[r2SCAN] Nb3Co5 (Cmmm): reflectance (λ = 450 nm) = 55 %, reflectance (λ = 550 nm) = 54 %, reflectance (λ = 633 nm) = 56 %, reflectance (λ = 650 nm) = 56 %
[r2SCAN] Mn3Al5 (I4/mmm): reflectance (λ = 450 nm) = 54 %, reflectance (λ = 550 nm) = 57 %, reflectance (λ = 633 nm) = 57 %, reflectance (λ = 650 nm) = 57 %
[r2SCAN] V2Ru3Ga (P4/mmm): reflectance (λ = 450 nm) = 63 %, reflectance (λ = 550 nm) = 64 %, reflectance (λ = 633 nm) = 61 %, reflectance (λ = 650 nm) = 60 %
[r2SCAN] Rb4Au3Cd (Pmm2): reflectance (λ = 450 nm) = 32 %, reflectance (λ = 550 nm) = 31 %, reflectance (λ = 633 nm) = 27 %, reflectance (λ = 650 nm) = 27 %
[r2SCAN] Ca2Ni5Zn12 (R-3m): reflectance (λ = 450 nm) = 56 %, reflectance (λ = 550 nm) = 58 %, reflectance (λ = 633 nm) = 63 %, reflectance (λ = 650 nm) = 63 %
[r2SCAN] SrAuSn2 (P21/m): reflectance (λ = 450 nm) = 49 %, reflectance (λ = 550 nm) = 47 %, reflectance (λ = 633 nm) = 49 %, reflectance (λ = 650 nm) = 50 %
[r2SCAN] Y3PdSi3 (C2/m): reflectance (λ = 450 nm) = 44 %, reflectance (λ = 550 nm) = 44 %, reflectance (λ = 633 nm) = 43 %, reflectance (λ = 650 nm) = 43 %
[r2SCAN] Ti3SnH (Pm-3m): reflectance (λ = 450 nm) = 48 %, reflectance (λ = 550 nm) = 55 %, reflectance (λ = 633 nm) = 50 %, reflectance (λ = 650 nm) = 50 %
[r2SCAN] NaVSe2 (R-3m): reflectance (λ = 450 nm) = 29 %, reflectance (λ = 550 nm) = 28 %, reflectance (λ = 633 nm) = 28 %, reflectance (λ = 650 nm) = 28 %
[r2SCAN] Ag2Ga5 (R-3m): reflectance (λ = 450 nm) = 85 %, reflectance (λ = 550 nm) = 87 %, reflectance (λ = 633 nm) = 85 %, reflectance (λ = 650 nm) = 86 %
[r2SCAN] YScRh (P-62m): reflectance (λ = 450 nm) = 51 %, reflectance (λ = 550 nm) = 42 %, reflectance (λ = 633 nm) = 41 %, reflectance (λ = 650 nm) = 43 %
[r2SCAN] ZrTi2Ga (P2/m): reflectance (λ = 450 nm) = 52 %, reflectance (λ = 550 nm) = 54 %, reflectance (λ = 633 nm) = 54 %, reflectance (λ = 650 nm) = 54 %
[r2SCAN+rVV10] LaYAsS (R3m): reflectance (λ = 450 nm) = 27 %, reflectance (λ = 550 nm) = 23 %, reflectance (λ = 633 nm) = 14 %, reflectance (λ = 650 nm) = 12 %
[r2SCAN] NaZn13-type LaCo13: reflectance (λ = 450 nm) = 58 %, reflectance (λ = 550 nm) = 55 %, reflectance (λ = 633 nm) = 60 %, reflectance (λ = 650 nm) = 60 %
[r2SCAN] Ca2Cu4SnSb3 (P-4m2): reflectance (λ = 450 nm) = 48 %, reflectance (λ = 550 nm) = 41 %, reflectance (λ = 633 nm) = 38 %, reflectance (λ = 650 nm) = 38 %
[r2SCAN] Ba4Pd3Zn (Pmm2): reflectance (λ = 450 nm) = 42 %, reflectance (λ = 550 nm) = 42 %, reflectance (λ = 633 nm) = 45 %, reflectance (λ = 650 nm) = 46 %
[r2SCAN] BaRh6Bi4 (P-6m2): reflectance (λ = 450 nm) = 50 %, reflectance (λ = 550 nm) = 54 %, reflectance (λ = 633 nm) = 55 %, reflectance (λ = 650 nm) = 55 %
[r2SCAN] CsRh2As2 (I4/mmm): reflectance (λ = 450 nm) = 40 %, reflectance (λ = 550 nm) = 41 %, reflectance (λ = 633 nm) = 33 %, reflectance (λ = 650 nm) = 31 %
[r2SCAN] Ag4Zn3Al (I4/mmm): reflectance (λ = 450 nm) = 68 %, reflectance (λ = 550 nm) = 70 %, reflectance (λ = 633 nm) = 72 %, reflectance (λ = 650 nm) = 73 %
[r2SCAN] LiPtIn2 (Fm-3m): reflectance (λ = 450 nm) = 49 %, reflectance (λ = 550 nm) = 46 %, reflectance (λ = 633 nm) = 38 %, reflectance (λ = 650 nm) = 40 %
[r2SCAN] La3Ag4Ga2 (C2/m): reflectance (λ = 450 nm) = 46 %, reflectance (λ = 550 nm) = 58 %, reflectance (λ = 633 nm) = 61 %, reflectance (λ = 650 nm) = 62 %
[r2SCAN] Ti5CSb3 (P63/mcm): reflectance (λ = 450 nm) = 47 %, reflectance (λ = 550 nm) = 50 %, reflectance (λ = 633 nm) = 50 %, reflectance (λ = 650 nm) = 51 %
[r2SCAN] PdTeS (C2/m): reflectance (λ = 450 nm) = 52 %, reflectance (λ = 550 nm) = 60 %, reflectance (λ = 633 nm) = 64 %, reflectance (λ = 650 nm) = 64 %
[r2SCAN] SrAu2Zn3 (C2/m): reflectance (λ = 450 nm) = 71 %, reflectance (λ = 550 nm) = 70 %, reflectance (λ = 633 nm) = 72 %, reflectance (λ = 650 nm) = 73 %
[r2SCAN] Ca2Pt6GeP (Pmmn): reflectance (λ = 450 nm) = 53 %, reflectance (λ = 550 nm) = 52 %, reflectance (λ = 633 nm) = 49 %, reflectance (λ = 650 nm) = 50 %
[r2SCAN] Sc3CSb (Cmcm): reflectance (λ = 450 nm) = 42 %, reflectance (λ = 550 nm) = 40 %, reflectance (λ = 633 nm) = 39 %, reflectance (λ = 650 nm) = 39 %
[r2SCAN] Rh2FeSi (Cmcm): reflectance (λ = 450 nm) = 50 %, reflectance (λ = 550 nm) = 52 %, reflectance (λ = 633 nm) = 53 %, reflectance (λ = 650 nm) = 53 %
[r2SCAN] MgNi6Al8 (R-3): reflectance (λ = 450 nm) = 38 %, reflectance (λ = 550 nm) = 43 %, reflectance (λ = 633 nm) = 45 %, reflectance (λ = 650 nm) = 46 %
[r2SCAN] LaPdGa6 (P4/mmm): reflectance (λ = 450 nm) = 57 %, reflectance (λ = 550 nm) = 55 %, reflectance (λ = 633 nm) = 55 %, reflectance (λ = 650 nm) = 54 %
[r2SCAN] Zr2CrB6 (P6/mmm): reflectance (λ = 450 nm) = 46 %, reflectance (λ = 550 nm) = 47 %, reflectance (λ = 633 nm) = 46 %, reflectance (λ = 650 nm) = 46 %
[r2SCAN+rVV10] Ag3SF6 (Cmc21): reflectance (λ = 450 nm) = 21 %, reflectance (λ = 550 nm) = 17 %, reflectance (λ = 633 nm) = 14 %, reflectance (λ = 650 nm) = 13 %
[r2SCAN] Ti4Zn3 (P6/mmm): reflectance (λ = 450 nm) = 49 %, reflectance (λ = 550 nm) = 57 %, reflectance (λ = 633 nm) = 58 %, reflectance (λ = 650 nm) = 57 %